{"formula": "Li2HgGeS2Se2", "sg": "Fmm2", "case": "(001) in-plane biaxial strain of +1%", "xc": "GLLB-SC", "me* [m₀]": 0.20}
{"formula": "KAlSnPbO6", "sg": "R3", "xc": "r2SCAN", "me* [m₀]": 0.25}
{"formula": "COTe", "sg": "R3m", "xc": "r2SCAN+D3(BJ)", "me* [m₀]": 1.08}
{"formula": "vacancy-ordered double perovskite Rb2PtCl6", "xc": "r2SCAN", "me* [m₀]": 0.75}
{"formula": "BaNb2O6", "sg": "Pmma", "case": "(010) in-plane biaxial strain of -0.8%", "xc": "EV93", "remark": "doubtful: the result may have an error that comes from the set-up or the analysis", "me* [m₀]": 0.67}
{"formula": "Sr2AgO2Br", "sg": "R-3m", "xc": "SCAN", "me* [m₀]": 0.60}
{"formula": "ordered MgSn0.75Ge0.25As2", "sg": "P1", "case": "uniaxial strain ∥ [001]: -1%", "xc": "PBEsol", "me* [m₀]": 0.06}
{"formula": "Hf2SnSSe5", "sg": "P3m1", "case": "(0001) in-plane biaxial strain of +1%", "xc": "HSE06+D3", "me* [m₀]": 0.44}
{"formula": "orthorhombic Bi2Se3", "xc": "PBEsol", "me* [m₀]": 0.19, "measured": "Bi2Se3 (trigonal, R-3m): electron mass = 0.15 m_e (density-of-states)"}
{"formula": "CaSnCl4", "sg": "C2/m", "case": "on the lattice of CaSnBr4", "xc": "TASK", "remark": "doubtful", "me* [m₀]": 1.27}
{"formula": "Al3SiCP2N", "sg": "Pm", "xc": "PBEsol", "remark": "doubtful", "me* [m₀]": 0.30}
{"formula": "BaCuSbTe3", "sg": "P21/m", "xc": "r2SCAN", "me* [m₀]": 0.23}
{"formula": "TaI3Br", "sg": "C2/m", "xc": "SCAN", "me* [m₀]": 1.39}
{"formula": "CaLiBi", "sg": "P4/nmm", "xc": "WC", "remark": "doubtful", "me* [m₀]": 1.65}
{"formula": "BaLaPSe", "sg": "R3m", "xc": "mTASK", "me* [m₀]": 0.43}
{"formula": "MgBeZn4S6", "sg": "Cm", "case": "uniaxial strain ∥ [100]: +1%", "xc": "r2SCAN", "me* [m₀]": 0.25}
{"formula": "Cs2PdCdBr6", "sg": "I4/mmm", "xc": "LDA", "me* [m₀]": 0.85}
{"formula": "Li7BiO6", "sg": "R3", "case": "with the lattice vectors of Li7NbO6", "xc": "r2SCAN", "me* [m₀]": 0.91}
{"formula": "ordered Cd0.5Mg0.5O", "sg": "I-42d", "xc": "PBEsol", "me* [m₀]": 0.23}
{"formula": "monoclinic AgCNS", "case": "sheared by +4.5% between the [100] and [010] axes", "xc": "r2SCAN", "me* [m₀]": 0.71}
{"formula": "Ge2N2O", "sg": "Cmc21", "case": "uniaxial strain ∥ [010]: -1%", "xc": "LDA", "me* [m₀]": 0.35}
{"formula": "ordered AlP0.25As0.25Sb0.5", "sg": "Cm", "xc": "mBJ", "me* [m₀]": 0.40}
{"formula": "Cs3NbO4", "sg": "Imm2", "case": "(001) in-plane biaxial strain of -0.75%", "xc": "PBEsol", "me* [m₀]": 0.53}
{"formula": "BP", "sg": "P63/mmc", "case": "(0001) in-plane biaxial strain of -0.75%", "xc": "HSE06", "me* [m₀]": 0.41, "measured": "unstrained BP (zincblende, F-43m): electron mass = 0.67 m_e (300 K)"}